Q: What does r2SCAN+rVV10 give for AcHICl in R3m?
A: The K_0 is 24 GPa.

Q: What does r²SCAN give for Ag2CdIn2 in C2/m?
A: The ρλ product along the least favorable axis is 15.8 ×10⁻¹⁶ Ω m².

Task: estimate the r²SCAN result for Fe1 Pt1 Rh1 Ta1 in #47.
Answer: reflection dip wavelength λ_dip 390 nm and reflectance R(λ_dip) 57 %

Task: estimate the r2SCAN shifted to the HSE06 gap result for F2 Na2 S2 Sn1 in #12.
Answer: E_onset (direct absorption, α = 1/μm) 3.50 eV, theoretical absorption onset energy minus bandgap 0.79 eV, E_onset (direct absorption, α = 10/μm) 4.63 eV, absorption coefficient at 589 nm from direct transitions 0.00 per μm and ideal solar cell efficiency η (thickness L = 0.5 μm, direct absorption) 1.4 %

Task: estimate the r²SCAN result for Co4 Ni4 Pt5 in #87.
Answer: modulus of the Co atomic spin moment with SO coupling 2.14 μB, modulus of the Ni atomic spin moment with SO coupling 0.84 μB, modulus of the Pt atomic spin moment with SO coupling 0.37 μB and total spin magnetization with SOC 12.93 μB per formula unit

Task: estimate the r²SCAN result for Au3 Pd4 Y2 in #12.
Answer: principal EFG component V_zz at the Y site -2.36 ×10²¹ V/m² and EFG asymmetry parameter η at the Y site 0.95

Task: estimate the r²SCAN result for Rb2Mg3PaF12 in R-3m.
Answer: energy above the convex hull 43 meV atom⁻¹, crystal binding energy relative to isolated atoms 5.03 eV per atom, density ρ 4.45 g cm⁻³ and spin-orbit-corrected formation energy per atom -3.725 eV per atom

Q: What does r2SCAN+U shifted to the HSE06 gap give for Br8 Cd1 Tl2 U1 in #10?
A: The refractive index at 589 nm in a direction 42° from the a axis is 1.92, the RI at 589 nm (along b) is 1.98 and the refractive index (589 nm, 45° from c) is 2.06.

Task: estimate the r²SCAN result for Ga1 Li1 Rh2 in #225.
Answer: average Bader volume per Li atom 2.8 Å^3, average Bader volume per Rh atom 18.4 Å^3 and average Bader volume per Ga atom 11.5 Å^3

Measurements on Na2 S5 (Pnma) find a density of 2.08 g/cm³.
Task: estimate the r²SCAN result for Na2 S5 in #62.
Answer: energy above the convex hull 0.0 meV atom⁻¹, crystal binding energy relative to isolated atoms 3.03 eV per atom and density ρ 2.11 g cm⁻³

Q: What does r2SCAN+rVV10 give for EuSn5I12 in C2/m?
A: The energy above the convex hull is 2 meV atom⁻¹, the crystal binding energy relative to isolated atoms is 2.81 eV per atom, the density ρ is 5.08 g cm⁻³ and the spin-orbit-corrected formation energy per atom is -0.722 eV per atom.

Q: What does r²SCAN give for Pt1 Rh1 Ta1 Zn1 in #119?
A: The K_0 is 242 GPa.